Computed values

| Formula | Symmetry | Theory | Result |
|---|---|---|---|
| Sr2CmSbO6 | P21/c | r2SCAN meta-GGA | b-axis hole mass m_h,b 1.1 m_e; m*_h,a 2.6 m_e |
| C2H8INS | P21/c | r2SCAN+rVV10 | m*_h,∥c 0.72 m_e; b-axis hole mass m_h,b 27 m_e |
| C8H11N3O6S | P-1 | r2SCAN+rVV10 | m*_h,a 11 m_e |
| Ca4TiSn3Si4O20 | P-1 | r2SCAN meta-GGA | effective mass of holes at 6° to the bc-plane normal 2.2 m_e; hole mass 7° off [011] 8.3 m_e; hole mass 5° off [01−1] 26 m_e |
| Zn3PI2Br | Pm | r2SCAN+rVV10 | b-axis hole mass m_h,b 0.22 m_e; hole band mass in a direction inclined at 2° to [100] 1.6 m_e; m* of holes at 2° from the normal to (001) 7.0 m_e |
| Pb2CuCl6 | P21/c | r2SCAN+rVV10 | hole mass 16° off [10−1] 5.3 m_e; b-axis hole mass m_h,b 7.3 m_e; hole mass 19° off [101] 16 m_e |
| SrCaOTe | P4/nmm | r2SCAN meta-GGA | basal-plane hole effective mass 4.0 m_e; m*_h,∥c 0.29 m_e |
| K4OSe | P21/c | r2SCAN+rVV10 | b-axis hole mass m_h,b 3.7 m_e; m* of holes at 2° from the normal to (001) 6.9 m_e; hole band mass in a direction inclined at 2° to [100] 10 m_e |
| Rb4BiH | Cmcm | r2SCAN+rVV10 | m*_h,a 0.68 m_e; b-axis hole mass m_h,b 2.6 m_e; m*_h,∥c 3.6 m_e |
| Rb2NaAsBr6 | P21/c | r2SCAN+rVV10 | hole effective mass m_h* normal to the (001) plane 2.2 m_e; b-axis hole mass m_h,b 5.3 m_e; m*_h,a 6.4 m_e |
| Mn2PaTaO8 | Imm2 | r2SCAN+U | b-axis hole mass m_h,b 0.62 m_e; m*_h,∥c 1.4 m_e; m*_h,a 5.5 m_e |
| Na2CeBiSe4 | P2/m | r2SCAN+rVV10 | b-axis hole mass m_h,b 25 m_e |
| RbNd2CuS4 | Cmcm | r2SCAN meta-GGA | m*_h,a 0.90 m_e; m*_h,∥c 2.9 m_e; b-axis hole mass m_h,b 8.5 m_e |
| La2MgPdO6 | R-3 | r2SCAN meta-GGA | basal-plane hole effective mass 3.5 m_e; m*_h,∥c 2.2 m_e |
| Tl2CrS3 | C2/c | r2SCAN+rVV10 | effective mass of holes at 25° to the c-axis 0.37 m_e; hole mass 4° off [101] 1.4 m_e; b-axis hole mass m_h,b 1.6 m_e |
| Rb3LiCr2Br9 | P-3m1 | r2SCAN+U+rVV10 | basal-plane hole effective mass 1.6 m_e; m*_h,∥c 2.7 m_e |
| C6H6CdINO3 | P-1 | r2SCAN+rVV10 | m* of holes at 17° from the normal to (001) 5.2 m_e; hole mass 19° off [110] 10 m_e; hole mass 17° off [1−10] 42 m_e |
| BaNd2Mo4O16 | C2/c | r2SCAN meta-GGA | effective mass of holes at 2° to the bc-plane normal 3.8 m_e; b-axis hole mass m_h,b 6.4 m_e; effective mass of holes at 2° to the c-axis 12 m_e |
| RbNaZn2Br6 | C2/c | r2SCAN+rVV10 | hole band mass in a direction inclined at 7° to [100] 5.0 m_e; m* of holes at 7° from the normal to (001) 16 m_e; b-axis hole mass m_h,b 26 m_e |
| KHg(OCN)3 | Pnma | r2SCAN meta-GGA | m*_h,a 3.2 m_e; b-axis hole mass m_h,b 3.7 m_e |
| K2HgCl2F2 | Pbam | r2SCAN meta-GGA | m*_h,∥c 0.70 m_e; m*_h,a 3.9 m_e |
| Ba2TiVS6 | P-3m1 | r2SCAN meta-GGA | basal-plane hole effective mass 2.0 m_e; m*_h,∥c 0.62 m_e |
| Cs2AlHF4 | P4/mmm | r2SCAN meta-GGA | m*_h,∥c 2.0 m_e |
| CoPdF6 | R-3 | r2SCAN+U | basal-plane hole effective mass 9.5 m_e; m*_h,∥c 3.8 m_e |